First-principles data

Formula  Symmetry  System  Theory  Remark  Result
K2HgTiTe4  I-42m  -4.5% biaxial strain in the (001) plane  GGA-PBE  -  volume 32.4 Å³ per atom
PbSiAs2  R3m  pressure: 4.5 GPa  r2SCAN+D3(BJ)  -  volume 25.5 Å³ per atom
ReMoS2Se2  R3m  -  PBE+D3(BJ)  -  formation energy -0.54 eV per atom
AlIn2As3  I-4m2  keeping the In2AlP3 lattice  WC  -  calculated band gap 0.66 eV
NbCd2C2  Imm2  -  GGA-PBEsol  -  lowest optical phonon at the zone centre (negative if imaginary) 60.53 cm⁻¹
AlGa4InAs6  P3m1  -1.5% strain along the [0001] axis, no transverse cell relaxation  GGA-PBEsol  -  calculated band gap 0.29 eV
tetragonal TiBaO3  P4mm  uniaxial [001] strain of -1.5%  GGA-PBE  -  mean transverse strain 0.323 %
Ni2Ba2OS2F2  I4/mmm  -  GGA-PBEsol  -  net magnetic moment 0.05 μB per atom
FeLiO2  P63mc  ε_biax = +0.75% in the (0001) plane  rigid-ion Morse (force field)  not the ground state  volume 8.7 Å³ per atom
Fe7O8  R-3m  uniaxial [0001] strain of -1.5%  r²SCAN  -  density of states within about 0.4 eV of the Fermi level 0.605 states/eV per atom; spin polarisation near the Fermi level -27.89 %; largest spin moment on one atom 3.874 μB
NiPtK4H4  P4/mmm  -3% strain along the [110] axis, no transverse cell relaxation  B3LYP  -  calculated smallest direct gap 1.478 eV
ZrCu2Sb2  P-3m1  -  GGA-PBEsol  -  formation energy -0.24 eV per atom